Compound  Symmetry  Case  Functional  Result
CdCl2-type NiCl2  R-3m  ε_biax = -3% in the (0001) plane, all other strains zero  PBE+D3(BJ)  mean nearest-neighbour distance 2.356 Å; shortest Cl nearest-neighbour distance 2.356 Å; longest Cl–neighbour distance in the first coordination sphere 2.356 Å
Hf2ZrC2N  P3m1  ε_biax = +2.4% in the (0001) plane, all other strains zero  PBE  mean nearest-neighbour distance 2.332 Å; shortest C nearest-neighbour distance 2.307 Å; longest C–neighbour distance in the first coordination sphere 2.378 Å